Calculated properties

| Compound | Space group | System | Method | Result |
|---|---|---|---|---|
| gas-phase ligand-exchange reaction SiH2I2 + Zn(C2H5)2 → SiH2ICH2CH3 + Zn(C2H5)I | - | - | ωB97M-V//ωB97X-D3(BJ) | Eckart tunneling factor at the highest transition state (100 °C) 1; Eckart tunneling factor at the highest transition state (200 °C) 1; Eckart tunneling factor at the highest transition state (300 °C) 1; Eckart tunneling factor at the highest transition state (400 °C) 1 |
| hafnium mononitride | Fm-3m | randomly distributed substitutional S on N sites, c = 2.9/100 per lattice site, or 6% relative to N sites only | DFT (PBEsol) | density of states at the Fermi level 0.30 states/(eV atom) |